PBEsol predicts that O on the N site (O_N) (site 4 of 4) in α-N4Si3 (1 out of 16) (remark: doubtful) has a total spin magnetic moment of the cell of 0.154 μ_B and a maximum local spin moment of 0.004 μ_B.
PBE gives Bi substituting for Si (site 1 of 2) in HfZrSi2O8 (space group I-4m2) (1 in 6) a total spin magnetic moment of the cell of 1 μ_B and a maximum local spin moment of 0.314 μ_B.
r2SCAN+D3(BJ) gives Ga substituting for Ge in α-quartz GeO2 (space group P3121) (16.7% Ga) a total spin magnetic moment of the cell of 1 μ_B and a maximum local spin moment of 0.287 μ_B.
PBE+D3(BJ) predicts that Ta substituting for Mo (site 2 of 2) in WMoS2Se2 (space group Pm) (1 in 4) (remark: doubtful) has a total spin magnetic moment of the cell of 0.163 μ_B and a maximum local spin moment of 0.021 μ_B.